Within r2SCAN+rVV10, the reaction SiHCl3(g) → SiCl3* + H* (dissociative adsorption; SiCl3 goes to the Si atom and H to the C atom) at an atom of a step's edge and a top atom bonded to it (bare C and bare Si) on 4H-SiC(0001) with single-bilayer steps and hydrogen passivation everywhere but the reaction site (periodic surface cell, 2.62 nm²) is found to have a ΔE_ZPE of adsorption, prior to reaction of 0.02 eV and a ΔZPE of reaction (separated reactants → product) of 0.10 eV. The etch step (*Si)3Si• + CH3F(g) → (*Si)3SiF + CH3(g) (the dangling bond taking F from CH3F) on Si(111) terminated with one F per outermost Si atom (1.15 nm^2 surface supercell) was studied in r2SCAN+rVV10, where its zero-point vibrational energy correction to the adsorption energy before reaction equals 0.03 eV and its ZPVE correction to ΔE_rxn (separated products relative to separated reactants) equals -0.18 eV. Within r2SCAN+rVV10, the reaction MeOH → OMe* + H* (dissociative adsorption) on bare (0001) face of low quartz (SiO2) terminated by siloxane groups (slab area 1.44 nm² per cell) is found to have a ΔE_ZPE for reactant adsorption before reaction of 0.03 eV. Within r2SCAN+rVV10, the etch step HF(g) → F (on 1 Zr) + H (on 1 O) (HF splitting its H-F bond, starting over Zr and O) on hydroxylated monoclinic ZrO2(-111), with 4.5 bridging OH per nm² (supercell cross-section 1.33 nm²) is found to have a ΔZPE_ads (before reaction) of 0.07 eV and a ΔZPE of reaction, from isolated reactants to product of 0.12 eV. Within r2SCAN+rVV10, the reaction Ga(CH3)3(g) → Ga(CH3)2* + CH3* (dissociative adsorption; Ga(CH3)2 goes to the As atom and CH3 to the Ga atom) at the two atoms of one dimer (bare Ga and bare As) on clean GaAs(001) with α-type c(4×4) reconstruction (dimer at the centre of its block, simulation cell of 1.28 nm²) is found to have a ΔE_ZPE of adsorption, prior to reaction of 0.04 eV and a ΔZPE of reaction (separated reactants → product) of 0.07 eV. Within r2SCAN+rVV10, the reaction SiMe2(NMe2)2 → SiMe2(NMe2)* + NMe2* (dissociative adsorption) on bare TiN(100) surface (periodic surface cell, 1.16 nm²) (remark: its electronic state is in doubt) is found to have a ΔE_ZPE of adsorption, prior to reaction of -0.01 eV. The etch step *TiCl3 + HCl(g) → *TiCl3-Cl + H (on 1 O) (HCl splitting its H-Cl bond; once the site has reacted with 3 HCl) on bare anatase TiO2(101) surface (1.16 nm^2 surface supercell) was studied in r2SCAN+rVV10, where its zero-point vibrational energy correction to the adsorption energy before reaction equals 0.04 eV. Within r2SCAN+rVV10, the reaction H(g) + Br* → HBr(g) (abstraction by a radical) at a surface Ge atom on Br-covered Ge(001)-2×1 (2.56 nm² cell) is found to have a ΔE_ZPE of adsorption, prior to reaction of 0.03 eV and a ZPE(separated products) − ZPE(separated reactants) of 0.14 eV. Within r2SCAN+rVV10, the reaction SiH2Cl2(g) → SiHCl2* + H* (dissociative adsorption) at two neighbouring rebonded atoms at a step's foot (bare Ge and bare Ge) on otherwise H-covered Si(001)-(2×1) with SB steps (rebonded) (periodic surface cell, 4.73 nm²) is found to have a ΔE_ZPE of adsorption, prior to reaction of 0.00 eV and a ΔZPE of reaction (separated reactants → product) of 0.01 eV. Within r2SCAN+rVV10, the reaction OH* + EtSH → SEt* + H2O (surface group's replacement) on hydroxylated wurtzite ZnO(0001), with 5.6 bridging OH per nm² (1.08 nm² cell) (remark: the polar slab has an unscreened field) is found to have a ΔE_ZPE of adsorption, prior to reaction of 0.04 eV. The etch step *Ru + *OH + HBr(g) → *Ru-Br + H2O(g) (HBr turning OH into H2O; once the site has reacted with 1 HBr) on Ru(0001), with a quarter layer of O in hcp hollows (2×2) (1.01 nm^2 surface supercell) was studied in r2SCAN+rVV10 (remark: the reference surface relaxed to a lower form), where its zero-point vibrational energy correction to the adsorption energy before reaction equals 0.04 eV. The etch step *HfBr + HBr(g) → *HfBr-Br + H (on 1 O) (HBr splitting its H-Br bond; once the site has reacted with 1 HBr) on pristine monoclinic HfO2(-111) (1.31 nm^2 surface supercell) was studied in r2SCAN+rVV10, where its zero-point vibrational energy correction to the adsorption energy before reaction equals 0.03 eV. The etch step (*N)2(*NH)Si(OH) + HF(g) → (*N)2(*NH)SiF + H2O(g) (HF replacing OH, with a neighbouring group of the surface as the proton's relay) on β-Si3N4(0001) with OH and NH coverages of 6.0 and 6.0 nm⁻² (supercell cross-section 1.50 nm²) was studied in r2SCAN+rVV10 (remark: the surface is metastable, as it has a lower form), where its ΔZPE_ads (before reaction) equals 0.08 eV and its ΔE_ZPE (separated reactants → separated products) equals -0.01 eV. Within r2SCAN+rVV10, the reaction Mg(C5H5)2(g) + H* → MgC5H5* + C5H6(g) (exchange with a surface group; the molecule's C atom bonds to the surface group's H atom, and the rest of the molecule stays on the surface) at a surface N adatom on H-covered InN(0001)-2×2 with N adatoms (1.30 nm² cell) is found to have a ΔE_ZPE of adsorption, prior to reaction of 0.00 eV and a ZPE(separated products) − ZPE(separated reactants) of -0.03 eV. The etch step *AlF + HF(g) → *AlF-F + H (on 1 N) (HF splitting its H-F bond) on AlN(10-10) surface with one terminal Al-F bond per top-layer Al and one terminal N-H bond per top-layer N (supercell cross-section 0.93 nm²) was studied in r2SCAN+rVV10, where its ΔZPE_ads (before reaction) equals 0.07 eV and its ΔZPE of reaction, from isolated reactants to product equals 0.10 eV. Within r2SCAN+rVV10, the etch step SF6(g) → 2 F (each on 1 Si) + SF4 (on 1 Ni), where the SF4 is held only through its F, with no bond from its S to the surface (SF6 breaking its S-F bond) on clean Pnma-NiSi(010) (shortest cell edge along b) (1.13 nm^2 surface supercell) (remark: the surface is metastable, as it has a lower form) is found to have a zero-point vibrational energy correction to the adsorption energy before reaction of 0 eV and a ΔZPE of reaction (separated reactants → product) of -0.11 eV. Within r2SCAN+rVV10, the reaction In(CH3)3(g) → In(CH3)2* + CH3* (dissociative adsorption; In(CH3)2 goes to the N rest atom and CH3 to the Ga adatom) at an adatom and the nearest rest atom (bare Ga and bare N) on clean (2×2)-reconstructed GaN(000-1) with gallium adatoms (periodic surface cell, 1.05 nm²) is found to have a ΔE_ZPE of adsorption, prior to reaction of -0.01 eV and a ΔZPE of reaction (separated reactants → product) of 0.03 eV. Within r2SCAN+rVV10, the reaction C-H* + SiMe3(NMe2) → C-SiMe3* + HNMe2 (ligand exchange on a hydrogen-ended surface) on diamond(111), with one H on each top C atom (periodic surface cell, 0.88 nm²) is found to have a ΔE_ZPE of adsorption, prior to reaction of 0.00 eV and a ZPE(separated products) − ZPE(separated reactants) of -0.03 eV. The ligand transfer F* + TiCl4 → Cl* + TiFCl3, which hands Cl to a top Zn atom (originally bonded to 5 F) on ZnF2(110) facet (1.65 nm^2 surface supercell) was studied in r2SCAN+rVV10, where its zero-point vibrational energy correction to the adsorption energy before reaction equals -0.01 eV and its ZPVE correction to ΔE_rxn (separated products relative to separated reactants) equals 0.00 eV. Within r2SCAN+rVV10, the etch step HCl(g) → Cl (on 3 Co) + H (on 3 Co) (HCl breaking its H-Cl bond) on Co(0001) at zero adsorbate coverage (0.84 nm^2 surface supercell) is found to have a zero-point vibrational energy correction to the adsorption energy before reaction of 0 eV and a ΔZPE of reaction (separated reactants → product) of 0.03 eV. Within r2SCAN+rVV10, the reaction O-SiMe3* + AlMe3 → O-AlMe2* + SiMe4 (inhibitor's displacement; following O-H* + SiMe3(NMe2) → O-SiMe3* + HNMe2; the grafted Si is bonded to one O of the surface) on α-phase Al2O3(0001) surface after hydroxylation, with an areal density of bridging OH of 15.3 nm⁻² (periodic surface cell, 1.37 nm²) is found to have a ΔE_ZPE of adsorption, prior to reaction of 0.03 eV. Within r2SCAN+rVV10, the ligand transfer O* + NbCl5 → O-NbCl4* + Cl*, which hands Cl to a top Mo atom (originally bonded to 6 O) on bare (010) surface of α-MoO3 (1.29 nm^2 surface supercell) (remark: the slab may be too thin) is found to have a zero-point vibrational energy correction to the adsorption energy before reaction of 0.02 eV and a ΔZPE of reaction (separated reactants → product) of 0.03 eV. The ligand transfer F* + GaCl3 → Cl* + GaFCl2, which hands Cl to a top Al atom (originally bonded to 5 F) on alpha-AlF3 (01-12), 5-fold coordinated site (1.92 nm^2 surface supercell) was studied in r2SCAN+rVV10, where its zero-point vibrational energy correction to the adsorption energy before reaction equals 0.05 eV. The ligand transfer F* + BCl3 → Cl* + BFCl2, which hands Cl to a top Ca atom (originally bonded to 7 F) on CaF2(111) facet (1.52 nm^2 surface supercell) was studied in r2SCAN+rVV10, where its zero-point vibrational energy correction to the adsorption energy before reaction equals 0.05 eV and its ZPVE correction to ΔE_rxn (separated products relative to separated reactants) equals 0.03 eV. The reaction HfCl4 → HfCl3* + Cl* (dissociative adsorption) on bare hexagonal La2O3(0001) (periodic surface cell, 1.20 nm²) was studied in r2SCAN+rVV10, where its ΔE_ZPE of adsorption, prior to reaction equals 0.04 eV and its ΔZPE of reaction (separated reactants → product) equals 0.04 eV. Within r2SCAN+rVV10, the reaction MoF6 → MoF5* + F* (dissociative adsorption) on bare Ir(111) (1.02 nm² cell) is found to have a ΔE_ZPE of adsorption, prior to reaction of -0.02 eV. The ligand transfer F* + TiCl4 → Cl* + TiFCl3, which hands Cl to a top Ga atom (originally bonded to 3 F and 2 O) on fluorine-passivated β-Ga2O3(010) with 11.6 fluorine atoms per nm² (1.37 nm^2 surface supercell) was studied in r2SCAN+rVV10 (remark: the surface is metastable, as it has a lower form), where its zero-point vibrational energy correction to the adsorption energy before reaction equals 0.03 eV and its ZPVE correction to ΔE_rxn (separated products relative to separated reactants) equals 0.01 eV. Within r2SCAN+rVV10, the etch step *In + *OH + HCl(g) → *In-Cl + H2O(g) (HCl turning OH into H2O, with its Cl going to In) on a-InGaZnO4 surface, OH coverage 6.9 nm⁻² (1.16 nm^2 surface supercell) (remark: one patch of a glass that a learned potential made; the surface is metastable, as it has a lower form) is found to have a zero-point vibrational energy correction to the adsorption energy before reaction of 0.06 eV and a ZPVE correction to ΔE_rxn (separated products relative to separated reactants) of 0.05 eV. Within r2SCAN+rVV10, the reaction GeH4(g) → GeH3* + H* (dissociative adsorption; GeH3 goes to the Sn atom and H to the Ge atom) at the two atoms of one dimer (bare Ge and bare Sn) on bare Ge(001)-2×1 surface (periodic surface cell, 2.56 nm²) is found to have a ΔE_ZPE of adsorption, prior to reaction of 0.02 eV.